When a (10-10) slab of lithium chloride (~14 Å thick, outermost Cl replaced by I) is calculated with revPBE+D3(BJ), the ionization energy is 5.43 eV.